DFT results

According to LDA, TiVSi<sub>4</sub> (space group P2/c) (+2% uniaxial strain along [100], other dimensions held) has a N(E) within ~0.4 eV of E<sub>F</sub> of 0.389 states/eV per atom, an E(ε) − E(0) of 4.696 meV/atom and a longitudinal stress in uniaxial tension (+) or compression (−) of 5.961 GPa.

At the PET-OMat-S (machine-learned potential) level, TaNbCo<sub>6</sub> (space group P-6m2) (+1.5% uniaxial strain along [11-20], other dimensions held) shows an E(ε) − E(0) of 2.885 meV/atom and a longitudinal stress in uniaxial tension (+) or compression (−) of 5.074 GPa.

At the PBE level, Y2Co2Hg (space group P4/mbm) shows a highest spin magnetic moment among all atomic sites of 0.860 μB.

According to PET-MAD-S 1.6 (machine-learned potential), Lu2InGaSe6 (space group P-3m1) has a lowest zone-centre optic mode frequency (negative when imaginary) of -28.81 1/cm.

At the PBEsol level, Cd<sub>3</sub>ZnTe<sub>2</sub>Se<sub>2</sub> (space group Cmm2) (+1.5% uniaxial strain along [010]) shows an average electron effective mass of 0.06 m_0.

At the PBEsol level, Li<sub>2</sub>Mg<sub>2</sub>CO (space group R3m) shows a lattice parameter a of 3.669 Å, a lattice parameter c of 17.44 Å, a ρ<sub>calc</sub> of 2.217 g/cc, a mean distance to the closest neighbouring atom of 2.150 Å, a minimum first-shell distance around C of 2.054 Å and a d<sub>max</sub> from C to its first coordination shell of 2.201 Å.

At the r²SCAN level, RbLaRu2O6 (space group P4/mmm) (on the lattice of KLaRu2O6) shows a computed energy band gap of 0.00 eV.

At the PBEsol level, LuScO3 (space group P3m1) shows an average electron effective mass of 0.98 m_0.

At the PBE level, BaAl<sub>2</sub>HfO<sub>6</sub> (space group P4/mmm) (at 6 GPa) shows a computed minimum direct band gap of 2.567 eV.

According to PBEsol+D3(BJ), CuGaSTe (space group R3m) has a lowest zone-centre optic mode frequency (negative when imaginary) of 39.03 1/cm.

At the PBEsol level, WTa2 (space group Fmmm) shows a lowest zone-centre optic mode frequency (negative when imaginary) of 102.5 1/cm.

According to PET-OMAD-S (machine-learned potential), VC (space group P63/mmc) (remark: without LO-TO splitting) has a highest-frequency Γ mode without LO–TO splitting of 714 1/cm.

According to PET-OMat-S+D3(BJ) (machine-learned potential), chalcopyrite LiInTe<sub>2</sub> (space group I-42d) has a volume per atom of 32.0 Å³ per atom.

According to PBE, CdZnS<sub>2</sub> (space group P3m1) (+2% uniaxial strain along [11-20]) has a volume per atom of 23.2 Å³ per atom.

At the PBE0@PBE level, Sr2InSbN4 (space group C2/m) (+1.5% biaxial strain in the (001) plane) shows a computed energy band gap of 1.96 eV.

According to RPBE+D3, CeZn<sub>5</sub> (space group P6/mmm) (+2.4% biaxial strain in the (11-20) plane, other dimensions held) has a highest spin magnetic moment among all atomic sites of 0.759 μB.